DFT results

When a Zn atom (bonded to 4 O; 3.38 Å from the defect) at an O vacancy (charge 0; the missing O was bonded to 1 In and 3 Zn; nearest metals Zn at 1.3 Å, Zn at 1.5 Å, Zn at 2.1 Å, In at 2.6 Å and In at 3.4 Å) in a-In-Zn-O (cation ratio In:Zn = 1:5) is calculated with r2SCAN (remark: not checked against measurements; a learned potential made the glass; includes a lasting rearrangement of the glass; with the core hole its sign may differ), the Zn 1s binding energy shift without final-state effects, relative to the Zn average in the defect-free film is -0.22 eV and the initial-state chemical shift of the Zn 1s XPS binding energy from the same atom's defect-free value is -0.06 eV.
When a Zn atom (bonded to 5 O; 3.71 Å from the defect) at interstitial H (charge +1; as a hydroxyl; nearest metals Zn at 2.3 Å, Zn at 2.5 Å, In at 2.7 Å, In at 2.7 Å and In at 2.7 Å) in a-In-Zn-O (cation ratio In:Zn = 1:2) is calculated with r2SCAN (remark: not checked against measurements; a learned potential made the glass; without the cell's charged background, about 0.2 eV higher per unit of positive charge; with the core hole its sign may differ), the Zn 1s binding energy shift without final-state effects, relative to the Zn average in the defect-free film is 0.25 eV and the initial-state chemical shift of the Zn 1s XPS binding energy from the same atom's defect-free value is 0.05 eV.
When a Zn atom (bonded to 4 O; 3.46 Å from the defect) at an O vacancy holding one H (charge -1; as H on metal; the missing O was bonded to 3 In and 1 Zn; nearest metals In at 1.6 Å, In at 2.0 Å, Zn at 2.3 Å, In at 2.7 Å and In at 3.6 Å) in amorphous In-Zn oxide (In:Zn = 1:3) is calculated with r2SCAN (remark: not checked against measurements; a learned potential made the glass; it may ionize in a larger cell; metals trap two of the electrons, and in HSE06 such forms are almost never as stable as charge +1; without the cell's charged background, about 0.2 eV higher per unit of positive charge; with the core hole its sign may differ), the Zn 1s binding energy shift without final-state effects, relative to the Zn average in the defect-free film is -0.01 eV and the initial-state chemical shift of the Zn 1s XPS binding energy from the same atom's defect-free value is 0.12 eV.
We ran r2SCAN on a Zn atom (bonded to 3 O; to 4 O without the defect; 3.63 Å from the defect) at interstitial H (charge -1; as a hydroxyl; nearest metals Zn at 2.5 Å, Zn at 2.6 Å, Ga at 2.7 Å, Zn at 2.7 Å and Ga at 2.7 Å) in amorphous Ga-Zn oxide (Ga:Zn = 1:2) (remark: not checked against measurements; a learned potential made the glass; metals trap two of the electrons, and in HSE06 such forms are almost never as stable as charge +1; includes a lasting rearrangement of the glass; without the cell's charged background, about 0.2 eV higher per unit of positive charge; with the core hole its sign may differ) and found that its Zn 1s binding energy shift without final-state effects, relative to the Zn average in the defect-free film is 0.70 eV and its initial-state chemical shift of the Zn 1s XPS binding energy from the same atom's defect-free value is 0.41 eV.